Crystal & System & Functional & Remark & Result \\
\hline
the reaction SiH2CH3* → CH3* + SiH2* on Ru(0001) & - & rev-vdW-DF2 & not checked against measurements; a bond is so stretched that an adsorbate may be little more than its pieces & reaction energy (each species adsorbed separately) 0.38 eV \\
bare Ge(111), with adatoms and rest atoms (2×2) & etch step NF3(g) → F (on 1 Ge) + NF2 (near the surface, with no covalent bond to it) (NF3 breaking its N-F bond), A = 1.66 nm² per surface cell & RPBE//r2SCAN+rVV10 & not checked against measurements; the path was followed in a higher electronic state & reaction energy (from the separated reactants to the product) -1.42 eV \\
elementary step CCHCHC(C)O* + * → CCHCHCC* + O* on Rh(211) & - & optB88-vdW//rev-vdW-DF2 & not checked against measurements & reaction energy (each species adsorbed separately) 0.12 eV \\
*HCOOH + *F → *HCOO + *HF on W(110) & - & optB88-vdW//rev-vdW-DF2 & not checked against measurements & reaction energy (each species adsorbed separately) 0.58 eV \\